DFT results

Within rev-vdW-DF2, an ordered monolayer of the alcohol C10H5F17O (R-OH → RO* + H*, R = 1H,1H,2H,2H-perfluorodecyl, H* on a surface anion) on bare α-Al2O3(1-102) (2.05 molecules per nm², 1 per cell) (remark: not checked against measurements) is found to have a reaction energy per molecule relative to the uncoated surface and gas-phase molecules (negative = favorable) of -2.66 eV and a reaction energy per unit area relative to the uncoated surface and gas-phase molecules (negative = favorable) of -5.5 eV/nm². Within rev-vdW-DF2, an ordered monolayer of the aminosilane C15H35NSi (O-H* + R-SiMe2(NMe2) → O-SiMe2R* + HNMe2, R = undecyl) on 4H-SiC(0001), with one OH on each top Si atom (3.05 molecules per nm², 1 per cell) (remark: not checked against measurements; on the hexagonally stacked one of this polytype's two terraces; the reference surface relaxed to a lower form) is found to have a reaction energy per molecule relative to the uncoated surface and gas-phase molecules (negative = favorable) of -0.81 eV and a reaction energy per unit area relative to the uncoated surface and gas-phase molecules (negative = favorable) of -2.5 eV/nm². Within BEEF-vdW on rev-vdW-DF2 geometries, an ordered monolayer of the alkyne C10H18 (C-H* + R-C≡CH → C-CH=CHR*, R = octyl) on diamond(111) surface whose top C atoms each carry one H (1-molecule cell, 3.65 molecules/nm²) (remark: not checked against measurements) is found to have a reaction energy per molecule relative to the uncoated surface and gas-phase molecules (negative = favorable) of -1.43 eV. Within BEEF-vdW on rev-vdW-DF2 geometries, an ordered monolayer of the thiol C6HF5S (R-SH → RS* + ½ H2, R = pentafluorophenyl) on unmodified aluminum (111) (1-molecule cell, 2.9 molecules/nm²) (remark: not checked against measurements; a thicker slab binds a little more weakly) is found to have a reaction energy per molecule relative to the uncoated surface and gas-phase molecules (negative = favorable) of -1.34 eV. An ordered monolayer of the thiol C6H5F9S (R-SH → RS* + ½ H2, R = 1H,1H,2H,2H-perfluorohexyl) on bare NiAl(110) (2.47 molecules per nm², 2 per cell) was studied in BEEF-vdW on rev-vdW-DF2 geometries (remark: not checked against measurements), where its reaction energy per molecule relative to the uncoated surface and gas-phase molecules (negative = favorable) equals -1.26 eV and its Φ_bare equals 4.88 eV. Within r2SCAN+rVV10 on rev-vdW-DF2 geometries, an ordered monolayer of the phosphonic acid C8H19O3P (R-PO(OH)2 → RPO3* + H2, R = octyl) on bare Rh(111) (4.6 molecules per nm², 2 per cell) (remark: not checked against measurements) is found to have a reaction energy per molecule relative to the uncoated surface and gas-phase molecules (negative = favorable) of -1.61 eV and a Φ_bare of 5.25 eV. An ordered monolayer of the thiol C6HF5S (R-SH → RS* + H*, R = pentafluorophenyl, H* on a surface anion) on pristine (110) surface of rutile SnO2 (2-molecule cell, 3.11 molecules/nm²) was studied in BEEF-vdW on rev-vdW-DF2 geometries (remark: not checked against measurements; sensitive to the slab's thickness), where its reaction energy per molecule relative to the uncoated surface and gas-phase molecules (negative = favorable) equals -1.64 eV. Within BEEF-vdW on rev-vdW-DF2 geometries, an ordered monolayer of the phosphonic acid C6H7O3P (R-PO(OH)2 → RPO3* + H2, R = phenyl) on unmodified gold (111) (2-molecule cell, 4.58 molecules/nm²) (remark: not checked against measurements; without the herringbone reconstruction) is found to have a reaction energy per molecule relative to the uncoated surface and gas-phase molecules (negative = favorable) of 1.49 eV and a Φ_bare of 5.38 eV. Within BEEF-vdW on rev-vdW-DF2 geometries, an ordered monolayer of the amine C10H6F17N (R-NH2 → RNH2*, R = 1H,1H,2H,2H-perfluorodecyl) on bare Cu(100) (3.16 molecules per nm², 1 per cell) (remark: not checked against measurements) is found to have a reaction energy per molecule relative to the uncoated surface and gas-phase molecules (negative = favorable) of -1.24 eV and a Φ_bare of 4.73 eV. An ordered monolayer of the phosphonic acid C8H19O3P (R-PO(OH)2 → RPO3* + H2, R = octyl) on unmodified nickel (111) (1-molecule cell, 3.21 molecules/nm²) was studied in BEEF-vdW on rev-vdW-DF2 geometries (remark: not checked against measurements), where its reaction energy per molecule relative to the uncoated surface and gas-phase molecules (negative = favorable) equals -0.82 eV and its Φ_bare equals 5.27 eV. Within BEEF-vdW on rev-vdW-DF2 geometries, an ordered monolayer of the phosphonic acid C8H19O3P (R-PO(OH)2 → RPO3H* + H*, R = octyl, H* on a surface anion) on uncovered β-Ga2O3 (010) surface (3-molecule cell, 4.37 molecules/nm²) (remark: not checked against measurements; the uncoated surface has a lower, rebuilt form; protons moved, so the layer isn't quite the equation's product) is found to have a reaction energy per molecule relative to the uncoated surface and gas-phase molecules (negative = favorable) of -3.15 eV. Within r2SCAN+rVV10 on rev-vdW-DF2 geometries, an ordered monolayer of the phosphonic acid C11H26NO3P (R-PO(OH)2 → RPO3H* + ½ H2, R = 11-aminoundecyl) on bare W(110) (4.72 molecules per nm², 1 per cell) (remark: not checked against measurements) is found to have a reaction energy per molecule relative to the uncoated surface and gas-phase molecules (negative = favorable) of -4.07 eV and a Φ_bare of 5.02 eV. Within rev-vdW-DF2, an ordered monolayer of the phosphonic acid C8H19O3P (R-PO(OH)2 → RPO3H* + ½ H2, R = octyl) on unmodified rhenium (0001) (2-molecule cell, 4.36 molecules/nm²) (remark: not checked against measurements) is found to have a reaction energy per molecule relative to the uncoated surface and gas-phase molecules (negative = favorable) of -2.88 eV, a reaction energy per unit area relative to the uncoated surface and gas-phase molecules (negative = favorable) of -12.6 eV/nm² and a Φ_bare of 5.29 eV. Within optB88-vdW on rev-vdW-DF2 geometries, an ordered monolayer of the sulfonic acid C10H5F17O3S (R-SO3H → RSO3* + H*, R = 1H,1H,2H,2H-perfluorodecyl, H* on a surface anion) on bare wurtzite ZnO(10-10) (1-molecule cell, 1.99 molecules/nm²) (remark: not checked against measurements) is found to have a reaction energy per molecule relative to the uncoated surface and gas-phase molecules (negative = favorable) of -3.94 eV. An ordered monolayer of the phosphonic acid C7H9O3P (R-PO(OH)2 → RPO3H* + ½ H2, R = benzyl) on unmodified tantalum (110) (2-molecule cell, 4.35 molecules/nm²) was studied in rev-vdW-DF2 (remark: not checked against measurements), where its reaction energy per molecule relative to the uncoated surface and gas-phase molecules (negative = favorable) equals -3.41 eV, its reaction energy per unit area relative to the uncoated surface and gas-phase molecules (negative = favorable) equals -14.8 eV/nm² and its Φ_bare equals 4.98 eV. An ordered monolayer of the carboxylic acid C8H8O2 (R-COOH → RCOO* + ½ H2, R = benzyl) on bare TiN(100) (3.2 molecules per nm², 2 per cell) was studied in rev-vdW-DF2 (remark: not checked against measurements), where its reaction energy per molecule relative to the uncoated surface and gas-phase molecules (negative = favorable) equals -2.68 eV, its reaction energy per unit area relative to the uncoated surface and gas-phase molecules (negative = favorable) equals -8.6 eV/nm² and its Φ_bare equals 3.19 eV.